Calculated properties

ordered PbS0.75Se0.25 (Fmm2, no. 42), neutral Pb_i, 32-atom cell, from the pure elements by DFT (PBEsol) → formation energy E_f 2.60 eV
In3N2P (P3m1, no. 156), neutral V_In (site 6 of 6), 36-atom cell, from the pure elements by DFT (r2SCAN) → formation energy E_f 5.03 eV
TiHf2Mg3N6 (C2/m, no. 12), neutral Mg_Hf, 36-atom cell, from the pure elements by DFT (r2SCAN) (remark: doubtful) → formation energy E_f 5.13 eV
CoInSb (F-43m, no. 216), neutral V_In, 24-atom cell, from the pure elements by DFT (PBEsol) → formation energy E_f 1.50 eV
Cu2Pt9Ti (P4/mmm, no. 123), neutral V_Cu, 48-atom cell, from the pure elements by DFT (PBEsol) → formation energy E_f 1.23 eV
BiZr2Sc2As (I4mm, no. 107), neutral Zr_Sc (9-fold site), 30-atom cell, from the pure elements by DFT (r2SCAN) → formation energy E_f 0.21 eV
ordered Sn0.5Ge0.25Si0.25 (P-3m1, no. 164), neutral Ge_Sn (next to 1 Ge and 3 Sn), 32-atom cell, from the pure elements by DFT (LDA) (remark: doubtful: it includes the strain energy of another functional's geometry) → formation energy E_f -0.10 eV
Zn4Be2SSe5 (P3m1, no. 156), neutral Be_Zn (site 1 of 4), 48-atom cell, from the pure elements by DFT (PBEsol) → formation energy E_f -0.29 eV
ZnHg2Cd5S8 (Cm, no. 8), neutral V_Cd (site 3 of 5), 48-atom cell, from the pure elements by PET-OMat-S (machine-learned potential) → formation energy E_f 3.13 eV
ZnAgIrLa2 (P-1, no. 2), neutral Zn_La (3-fold site), 30-atom cell, from the pure elements by DFT (PBEsol) → formation energy E_f 1.33 eV
ordered ZnS0.125Se0.875 (P3m1, no. 156), neutral V_Zn (site 3 of 8), 48-atom cell, from the pure elements by SOGGA11 (remark: doubtful: it includes the strain energy of another functional's geometry) → formation energy E_f 3.38 eV
AlGa3InP5 (P1, no. 1), neutral V_In, 40-atom cell, from the pure elements by DFT (PBEsol) → formation energy E_f 3.76 eV
Al6AgNiRu2 (Amm2, no. 38), neutral V_Ru (next to 1 Ag, 9 Al and 4 Ru), 30-atom cell, from the pure elements by optB86b-vdW (remark: doubtful: it includes the strain energy of another functional's geometry) → formation energy E_f 1.78 eV
Pt2Ca3Ge3 (P2_1/m, no. 11), neutral Pt_i, 32-atom cell, from the pure elements by r2SCAN+SOC (remark: doubtful: it includes the strain energy of another functional's geometry) → formation energy E_f 0.54 eV
HfRh4Zn2Ga (P4/mmm), neutral Hf vacancy, 32-atom cell, from the pure elements by DFT (PBEsol) → formation energy E_f 4.98 eV
Mo3RuFe8 (P3m1), neutral Mo vacancy (next to 12 Fe, 1 Mo and 3 Ru), 36-atom cell, from the pure elements by DFT (PBEsol) (remark: doubtful: the cells may be in different spin or electronic states, so their differences needn't come from the stated change) → formation energy E_f 4.11 eV